First-principles data

Formula	Space group	System	Theory	Remark	Result
Li4Sr3Sb4	Immm	r2SCAN structure, axes a < b < c	r²SCAN	without dispersion, so weakly bound layers or chains may lie too far apart; its Fermi surface is small, so slight doping could change this greatly	ballistic conductance per area (across the (111) plane) 0.0459 ×10¹⁵ S/m²
InGaZnO4	P2/m	gallium–vacancy defect pair (Ga(Zn)–V(In)), cation-ordered structure, lowest-energy configuration for each charge state	HSE06	the supercell may bias an open shell's anisotropy; not checked against measurements	transition level above the valence band top at a hydrostatic volume change of -1.5% (-1/-2) 1.271 eV; transition level above the valence band top at a hydrostatic volume change of +1.5% (-1/-2) 1.304 eV; transition level above the valence band top at -2% biaxial strain in the (001) plane (-1/-2) 1.353 eV; transition level above the valence band top at +2% biaxial strain in the (001) plane (-1/-2) 1.216 eV; transition level above the valence band top at -1% strain under uniaxial stress along [100] (-1/-2) 1.303 eV; transition level above the valence band top at +1% strain under uniaxial stress along [100] (-1/-2) 1.270 eV
InF3(01-12)	-	ligand transfer F* + Hhfac → hfac* + HF, which hands hfac to a top In atom (originally bonded to 6 F), 1.17 nm² surface cell	ωB97M-V//r2SCAN+rVV10	r2SCAN+rVV10 missed its lab check on barriers	activation barrier (from the adsorbed state) 0.39 eV; transition-state energy (relative to the separated reactants) -0.44 eV; reverse barrier (from the adsorbed products) 0.26 eV
diamond cubic Si	Fd-3m	Zr on Si's site, in its lowest form at each charge	HSE06	-	relaxation volume (charge 0) 6.2 Å³; slope of the formation energy with tensile biaxial strain in the (001) plane (charge 0) -48 meV/%; slope of the formation energy with tensile strain under uniaxial stress along [110] (charge 0, minimum over orientations) -84 meV/%; slope of the formation energy with tensile strain under uniaxial stress along [110] (charge 0, maximum over orientations) 39 meV/%
clean Mo(110)	-	reaction Hf(MeCp)2Me(OMe) → Hf(MeCp)2Me* + OMe* (Hf(MeCp)2Me(OMe) = methoxo(methyl)bis(methylcyclopentadienyl)hafnium), 1.12 nm² supercell	r2SCAN+rVV10	crowded by its periodic images	Bader charge of the reacting Hf atom at the transition state 1.73 e; Bader charge of the reacting O atom at the transition state -1.21 e
zinc-blende SiGe	-	hydrogen–oxygen defect pair (H(i)–O(i)), ordered alloy, q = +1	r²SCAN	such values missed their lab check; one k-point can split like atoms by about 0.3 eV; the frozen core may make Si's shifts 10 to 20% too large	initial-state Si 2p binding-energy shift from the perfect crystal (one atom 1.9 Å from the defect's centre) 0.90 eV; initial-state Si 2p binding-energy shift from the perfect crystal (one atom 2.8 Å from the defect's centre) 0.28 eV; initial-state Si 2p binding-energy shift from the perfect crystal (one atom 3.1 Å from the defect's centre) 0.37 eV; initial-state Si 2p binding-energy shift from the perfect crystal (one atom 3.3 Å from the defect's centre) 0.25 eV; initial-state Si 2p binding-energy shift from the perfect crystal (one atom 3.6 Å from the defect's centre) 0.30 eV; initial-state Si 2p binding-energy shift from the perfect crystal (one atom 3.8 Å from the defect's centre) 0.30 eV
amorphous In-Ga-Zn-O (In:Ga:Zn = 4:2:3)	-	O atom (bonded to 1 In, 1 Ga and 1 Zn; 2.75 Å from the defect) at interstitial H (charge -1; as H on metal; nearest metals Zn at 1.6 Å, Zn at 2.0 Å, Ga at 2.5 Å, In at 3.2 Å and In at 3.2 Å)	r²SCAN	such values missed their lab check; a learned potential made the glass; usually not the lowest form at this charge	quadrupole coupling C_Q of ¹⁷O -2.75 MHz; field-gradient asymmetry η 0.75
[YF(H2O)7]²⁺ dissolved in water	-	spin singlet, dodecahedral coordination	ωB97M-V/SMD//B3LYP-D4 with 12 explicit outer waters	-	total intrinsic atomic orbital charge on the outer waters 0.49 e